{"compound": "RhRuZrMg", "space_group": "F-43m", "method": "HSE03", "density of states N(E) averaged over approximately E_F ± 0.2 eV [states/eV per atom]": 0.486, "avg. Fermi velocity v_F [10⁵ m/s]": 6.537}
{"compound": "Mg6YTi", "space_group": "P4/mmm", "system": "La substituting for Y, 1 in 4", "method": "GGA-PBEsol", "electron spin polarization in an energy window around E_F [%]": 2.56, "maximum site-projected spin moment [μ_B]": 1.358}